Simulation summary

PBE0-1/3 run on zinc orthotitanate (Imma), Ga_Zn center (4-fold site), 1 in 8 (remark: doubtful) finished: net spin magnetic moment per cell = 0.500 μB, largest on-site spin moment = 0.122 μB
r²SCAN+D3(BJ) run on Sr2OsH6 (Fm-3m), Vac_Sr× center, 72-atom cell finished: net spin magnetic moment per cell = 2 μB, largest on-site spin moment = 0.238 μB
r²SCAN run on θ-aluminium oxide, Ge_Al center (4-fold site), 1 in 24 finished: net spin magnetic moment per cell = 1 μB, largest on-site spin moment = 0.170 μB
LDA run on MgCd7O8 (P3m1), Cu substituting for Cd (site 1 of 3), 14.3% Cu finished: net spin magnetic moment per cell = 1.025 μB, largest on-site spin moment = 0.566 μB
r²SCAN run on α-BFO, Mn_Fe center, 1 in 6 finished: net spin magnetic moment per cell = 1 μB, largest on-site spin moment = 3.971 μB
r²SCAN+rVV10 run on HfZr2TiO8 (P-42m), neutral Li interstitial, 24-atom cell finished: net spin magnetic moment per cell = 1 μB, largest on-site spin moment = 0.459 μB
TM run on FrMnBr3 (P6_3/mmc), Mn_i× center, 30-atom cell (remark: not the ground state) finished: net spin magnetic moment per cell = 33 μB, largest on-site spin moment = 4.376 μB
r²SCAN run on KTl2TaSe4 (I-42m), Cd_Tl center, 12.5% Cd (remark: doubtful) finished: net spin magnetic moment per cell = 0.998 μB, largest on-site spin moment = 0.206 μB
r²SCAN+D3(BJ)-ATM run on Ba2AgO6I (R-3), neutral Ag-on-I antisite, 40-atom cell (remark: doubtful) finished: net spin magnetic moment per cell = 2 μB, largest on-site spin moment = 0.191 μB
BLYP+SOC run on 4H-tin(IV) sulfide (P6_3mc), Li_Sn center, 1 in 8 finished: net spin magnetic moment per cell = 2.963 μB, largest on-site spin moment = 0.284 μB, magnitude of the largest atomic orbital magnetic moment = 0.006 μB
vdW-DF-cx run on bismuth trisulfide (P-1), Ti_Bi center (site 2 of 3), 1 in 12 (remark: doubtful: the moment doesn't fit the electron count, so bands are partly filled on this k-mesh) finished: net spin magnetic moment per cell = 0.836 μB, largest on-site spin moment = 0.666 μB
r²SCAN run on Sr3Cd2P4 (C2/m), C substituting for P (8-fold site), 1 in 16 finished: net spin magnetic moment per cell = 1 μB, largest on-site spin moment = 0.284 μB